First-principles data

Neutral Cr on the N site (site 1 of 2) in CrWN2 (space group Cm) (32-atom supercell, elemental reference states) was studied in DFT (r2SCAN) (remark: doubtful: it includes the strain energy of another functional's geometry), where its formation energy equals 7.06 eV.